formula  space group  system  theory  remark  energy per atom referenced to the P3m1-ordered phase with 20% unlike pairs [meV/atom]
ordered CdS$_{0.25}$Se$_{0.25}$Te$_{0.5}$  P3m1  P3m1 order with 30% unlike pairs  DFT (PBE)  -  1.123
ordered Cd$_{0.8}$Hg$_{0.2}$Se  P3m1  P3m1 order with 10% unlike pairs  DFT (r2SCAN)  -  -0.564
Janus SnSSe  P3m1  P3m1 order with 50% unlike pairs  LDA (VWN)  doubtful: it includes the strain energy of another functional's geometry  2.287
ordered Cd$_{0.25}$Hg$_{0.25}$Zn$_{0.5}$S  P3m1  P3m1 order with 40% unlike pairs  DFT (r2SCAN)  -  0.267
ordered In$_{0.25}$Ga$_{0.25}$Sc$_{0.5}$N  P3m1  P3m1 order with 40% unlike pairs  MACE-MPA-0 (machine-learned potential)  -  -9.188
YGe$_2$SbTe$_5$  P3m1  P3m1 order with 40% unlike pairs  SevenNet-0 (machine-learned potential)  doubtful: it includes the strain energy of another functional's geometry  7.247
Si$_2$SbAsTe$_5$  P3m1  P3m1 order with 30% unlike pairs  DFT (LDA)  doubtful: it includes the strain energy of another functional's geometry  -7.114
ordered ZnS$_{0.5}$Se$_{0.25}$Te$_{0.25}$  P3m1  P3m1 order with 30% unlike pairs  DFT (PBE)  doubtful: it includes the strain energy of another functional's geometry  0.204
Hf2SSeTe2  P3m1  P3m1 order with 40% unlike pairs  optB88-vdW  doubtful: it includes the strain energy of another functional's geometry  -0.243
W2SeTe3  P-3m1  P-3m1 order with 20% unlike pairs  optB88-vdW  doubtful: it includes the strain energy of another functional's geometry  1.058
Cd2Hg3ZnTe6  P3m1  P3m1 order with 30% unlike pairs  DFT (PBEsol)  -  0.437
ordered Mg$_{0.25}$Hg$_{0.25}$Zn$_{0.5}$S  P3m1  P3m1 order with 40% unlike pairs  DFT (PBE)  -  0.498
ordered In$_{0.25}$Ga$_{0.25}$Al$_{0.5}$Sb  P3m1  P3m1 order with 40% unlike pairs  DFT (PBEsol)  -  -0.827
ordered In$_{0.5}$Ga$_{0.25}$Al$_{0.25}$N  P3m1  P3m1 order with 30% unlike pairs  PET-OMAD-S (machine-learned potential)  -  4.347
ordered Sc$_{0.25}$Ga$_{0.25}$Al$_{0.5}$N  P3m1  P3m1 order with 30% unlike pairs  HSEsol  doubtful: it includes the strain energy of another functional's geometry  4.699
ordered Mg$_{0.25}$Cd$_{0.25}$Zn$_{0.5}$O  P3m1  P3m1 order with 40% unlike pairs  DFT (PBEsol)  -  -3.317